Calculated properties

We ran PBE+D3(BJ) on ordered WS<sub>0.5</sub>Se<sub>1.5</sub> (space group Pmc2<sub>1</sub>) (remark: doubtful) and found that its CBM effective mass is 0.64 m0.

When Cu<sub>2</sub>LiF<sub>5</sub> (space group Cmcm) is calculated with r2SCAN meta-GGA, the average volume per atom is 12.0 Å³/atom.

Measurements on KNbO3 (Amm2) find a density of 4.64 g/cm³ (298 K). When rhombohedral KNbO3 (space group R3m) is calculated with DFT (PBE), the cell length a is 5.735 angstrom, the cell parameter along the c axis is 7.059 angstrom, the theoretical density is 4.459 g cm⁻³, the nearest-neighbor distance averaged over all atoms is 2.071 angstrom and the mean bond length at the K site for 12-fold coordination is 2.875 angstrom.

We ran DFT (PBE) on the (100) surface of Cs2S3 (space group Cmc21) (7.8 Å film) and found that its valence band maximum below the vacuum level is 4.14 eV.

We ran DFT (PBEsol) on Ta3CN2 (space group Imm2) and found that its D(E) averaged from about 0.4 eV below to about 0.4 eV above E<sub>F</sub> is 0.229 states/eV per atom.

When a nanosheet of HfSSe (space group Cm) (1 layer) is calculated with DFT (PBE), the harmonic mean of the directional hole effective masses is 0.215 m0.

We ran DFT (PBE) on the (11-20) facet of Ge<sub>2</sub>SiC (space group P3m1) (5.4 Å film) and found that its D(E) averaged from about 0.2 eV below to about 0.2 eV above E<sub>F</sub> is 0.597 states/eV per atom.

When the (010) facet of Al<sub>2</sub>In<sub>2</sub>PAs<sub>3</sub> (space group Cm) (4.1 Å film) is calculated with PBEsol+D3 (remark: doubtful: it includes the strain energy of another functional's geometry), the surface formation energy is 0.73 J m-2.

We ran DFT (PBEsol) on a neutral N vacancy (site 1 of 8) in GeSi2N4 (space group Pm) (28-atom cell) (remark: doubtful: the moment doesn't fit the electron count, so bands are partly filled on this k-mesh) and found that its computed largest gap near E<sub>F</sub> is 1.078 eV and its computed energy of the lowest unoccupied state relative to the highest occupied state is 0.000 eV.

When the (11-20) facet of GaInNAs (space group P3m1) (3.7 Å film) is calculated with revPBE+D3(BJ), the electron affinity χ is 3.67 eV.

When AuAg<sub>3</sub>S<sub>2</sub> (space group R32) is calculated with PBE+D3, the computed lowest direct band-gap energy E<sub>dir</sub> is 1.582 eV.

When the (100) facet of GaIn<sub>2</sub>Sc<sub>3</sub>N<sub>6</sub> (space group C2/m) (14.5 Å film) is calculated with HSE06 hybrid DFT (remark: doubtful: the step to a band edge, which was taken from another method's bands, may not hold here), the computed lowest direct band-gap energy E<sub>dir</sub> is 0.455 eV.